{"formula": "unsupported 6-cation-layer Hf₀.₅Zr₀.₅O₂ (1̄11) slab cleaved from the monoclinic P21/c phase", "case": "alternating Hf and Zr planes, 2 H₂O adsorbed per 44 Å² cell on each surface", "xc": "PBEsol on r²SCAN+rVV10 geometries", "remark": "not checked against measurements; sensitive to the arrangement of H", "magnitude of the vacuum-level offset between the two faces [eV]": 0.04}
{"formula": "free-standing (112) slab of tetragonal (P42/nmc) HfO₂ with 8 cation layers", "case": "indices for (a, b, c) = (3.6, 3.6, 5.2) Å, 1 H₂O(ads) per 36 Å² on each side", "xc": "r²SCAN on r²SCAN+rVV10 geometries", "remark": "not checked against measurements; it may have no barrier to the lower form; sensitive to the arrangement of H; only metastable", "magnitude of the vacuum-level offset between the two faces [eV]": 0.01}
{"formula": "freestanding Al₂O₃ thin film with (2̄01) surfaces and 6 cation layers derived from the bulk θ structure (C2/m)", "case": "11.8 × 2.9 × 5.6 Å cell setting, 2×1 lateral supercell, uptake of 2 H₂O per 41 Å² of each surface", "xc": "r²SCAN on r²SCAN+rVV10 geometries", "remark": "not checked against measurements; sensitive to the arrangement of H", "magnitude of the vacuum-level offset between the two faces [eV]": 0.01}
{"formula": "10-cation-layer rutile (P42/mnm) GeO₂(001) slab in vacuum", "case": "2 by 2 cell, each surface having taken up 4 H₂O for every 78 Å²", "xc": "LDA on r²SCAN+rVV10 geometries", "remark": "not checked against measurements; sensitive to the arrangement of H", "magnitude of the vacuum-level offset between the two faces [eV]": 0.00}
{"formula": "free-standing 6-cation-layer film of hexagonal P-3m1 La₂O₃ with (101̄1) faces", "case": "3.9 × 3.9 × 6.1 Å cell setting, 2×1 lateral supercell, uptake of 5 H₂O per 55 Å² of each surface", "xc": "r²SCAN+rVV10", "remark": "not checked against measurements; sensitive to the arrangement of H", "magnitude of the vacuum-level offset between the two faces [eV]": 0.01, "IE shift vs. bare film (from bulk Ev, avg. of both faces) [eV]": 3.41}